Calculated properties

With DFT (r2SCAN), we obtain for Na4CeIn3S8 in R-3m a ΔH_f of -1.32 eV atom⁻¹.

Calculations on MgGaVO4 in P4_122 with r2SCAN+U yield a ΔH_f of -2.60 eV atom⁻¹.

Calculations on SrFe2(PO4)2 in P2_1/c with r2SCAN+U yield a ΔH_f of -2.53 eV atom⁻¹.

With DFT (r2SCAN), we obtain for Cu2AuZnAl in P2_1/m a ΔH_f of -0.15 eV atom⁻¹.

Calculations on Rb2NaMgBr5 in Cmc2_1 with r2SCAN+rVV10 yield a ΔH_f of -1.81 eV atom⁻¹.

With DFT (r2SCAN), we obtain for BaPd5P2 in Immm a ΔH_f of -0.71 eV atom⁻¹.

With r2SCAN+rVV10, we obtain for CsAg2CuS2 in C2/m a ΔH_f of -0.53 eV atom⁻¹.

Calculations on AgPuF6 in R-3 with r2SCAN+U yield a ΔH_f of -2.84 eV atom⁻¹.

Calculations on La6Au2ON in P21/c with r2SCAN+rVV10 yield a ΔH_f of -1.33 eV atom⁻¹.

With r2SCAN+rVV10, we obtain for Fr2AgSbBr6 in Fm-3m a ΔH_f of -1.23 eV atom⁻¹.

Calculations on Rb3PmAc2Se6 in C2/m with r2SCAN+rVV10 yield a ΔH_f of -2.06 eV atom⁻¹.

Calculations on CaAgAl4 in C2/m with DFT (r2SCAN) yield a ΔH_f of -0.15 eV atom⁻¹.

Calculations on RbCmTe4 in P4/nbm with r2SCAN+rVV10 yield a ΔH_f of -1.07 eV atom⁻¹.

Calculations on Ni5CuGa4 in P4/mmm with DFT (r2SCAN) yield a ΔH_f of -0.30 eV atom⁻¹.

Calculations on Li4Y3BiS8 in R-3m with DFT (r2SCAN) yield a ΔH_f of -1.80 eV atom⁻¹.

Calculations on MnIn4SnS8 in R3m with DFT (r2SCAN) yield a ΔH_f of -0.72 eV atom⁻¹.

Calculations on C24H20Cl2N4 in P-1 with r2SCAN+rVV10 yield a ΔH_f of -0.02 eV atom⁻¹.

With DFT (r2SCAN), we obtain for W2Rh in I4/mmm a ΔH_f of -0.02 eV atom⁻¹.

Calculations on LaAu5S4 in P-1 with DFT (r2SCAN) yield a ΔH_f of -0.62 eV atom⁻¹.

Calculations on Hf3Ti in Imm2 with DFT (r2SCAN) yield a ΔH_f of 0.04 eV atom⁻¹.

Calculations on Ru2InGe in P4/mmm with DFT (r2SCAN) yield a ΔH_f of -0.13 eV atom⁻¹.

Calculations on Fe5Pt6Ge in Immm with DFT (r2SCAN) yield a ΔH_f of -0.33 eV atom⁻¹.

With DFT (r2SCAN), we obtain for Li4Y3USe8 in R-3m a ΔH_f of -1.86 eV atom⁻¹.

Calculations on Sc2Au4Zn3 in C2/m with DFT (r2SCAN) yield a ΔH_f of -0.55 eV atom⁻¹.